Hf2RhAu3 (space group P4mm)
functional: MACE-MPA-0 (machine-learned potential)
lowest Γ-point phonon frequency excluding acoustic modes (imaginary reported as negative): 65.85 cm⁻¹

TeBr3 (space group Cm, #8), under 2 GPa
functional: optB88-vdW
lowest Γ-point phonon frequency excluding acoustic modes (imaginary reported as negative): 37.33 cm⁻¹